Simulation summary

Task: estimate the r2SCAN+rVV10 result for the reaction O-SiMe3* + H → O-SiMe2* + CH4 (ligand's removal by a hydrogen atom; following O-H* + SiMe3(NMe2) → O-SiMe3* + HNMe2; the grafted Si is bonded to one O of the surface) on α-cristobalite SiO₂(101) with 4.9 Q3 silanols (single Si-OH) per nm² (cell cross-section 1.63 nm² parallel to the surface).
Answer: transition-state interatomic distance of the H–C bond made in the reaction 1.41 Å, R(Si-C) in the transition-state geometry, bond broken 2.21 Å and lower bound on the TS imaginary frequency 891 cm⁻¹